Calculated properties

## K₂InI₅ in C2, #5
DFT (PBEsol) results
electron effective mass m*: 0.45 m₀

## Sb2S2Se in R-3m
TASK results
electron effective mass m*: 0.24 m₀